| compound | case | functional | remark | bond distance R(O–V) [Å] | height relative to the topmost heavy atom of the surface before adsorption [Å] |
|---|---|---|---|---|---|
| hydroxylated (-111) surface of monoclinic HfO2 with 2.3 terminal and 2.3 bridging OH groups per nm² | O atom (in C6H14O3V; bonded to V) of the adsorbed product of the step O-H* + VO(OiPr)3 → O-VO(OiPr)2* + iPrOH, coverage 0.76 per nm² | r2SCAN+rVV10 | the product may have lower forms | 1.59 | 2.3 |